Calculated properties

| compound | symmetry | case | functional | remark | result |
|---|---|---|---|---|---|
| hexagonal lanthana | - | La vacancy neighboring a Hf substitutional on La (V(La)–Hf(La)), charge-state-specific ground-state geometry | HSE06 | not checked against measurements | thermodynamic transition level ε(0/-2) relative to the valence band maximum at a hydrostatic volumetric strain of -1.5% 1.657 eV; thermodynamic transition level ε(0/-2) relative to the valence band maximum at a hydrostatic volumetric strain of +1.5% 1.655 eV; defect level E(0/-2) − E_v, (001) biaxial strain of -2% 1.508 eV; defect level E(0/-2) − E_v, (001) biaxial strain of +2% 1.664 eV; CTL (0/-2) from the valence band edge at -1% strain, [100] uniaxial loading, most favourable orientation 1.608 eV; CTL (0/-2) from the valence band edge at +1% strain, [100] uniaxial loading, most favourable orientation 1.642 eV |
| α-quartz silica | #154 | interstitial H atom neighboring a Mg substitutional on Si (H(i)–Mg(Si)), charge-state-specific ground-state geometry | HSE06 | the supercell may bias an open shell's anisotropy; not checked against measurements | thermodynamic transition level ε(0/-1) relative to the valence band maximum at a hydrostatic volumetric strain of -1.5% 1.965 eV; thermodynamic transition level ε(0/-1) relative to the valence band maximum at a hydrostatic volumetric strain of +1.5% 2.022 eV; defect level E(0/-1) − E_v, (001) biaxial strain of -2% 1.920 eV; defect level E(0/-1) − E_v, (001) biaxial strain of +2% 2.094 eV; CTL (0/-1) from the valence band edge at -1% strain, [100] uniaxial loading, most favourable orientation 1.988 eV; CTL (0/-1) from the valence band edge at +1% strain, [100] uniaxial loading, most favourable orientation 2.012 eV |